{"compound": "Hf3GeO8", "space_group": "I-42m", "system": "Co at an interstitial site (Co_{i})", "method": "the study of a defect (r2SCAN, against HSE06's band edges)", "defect's formation energy in mid-gap, under the growth that favours it [eV]": 3.29, "interstitial's formation energy in mid-gap, from its element [eV]": 3.29}
{"compound": "CuMnHfSe4", "space_group": "Imma", "method": "DFT-r2SCAN", "formation energy [eV/atom]": -0.97}
{"compound": "Bi3YO6", "space_group": "R-3", "method": "DFT-HSE06", "computed band gap [eV]": 3.33}
{"compound": "W2MnLiO8", "space_group": "C2/c", "method": "r2SCAN+U", "largest atomic moment [μB]": 3.37, "magnetisation [T]": 0.36, "lead of parallel spins over the best other order [meV per magnetic atom]": 2}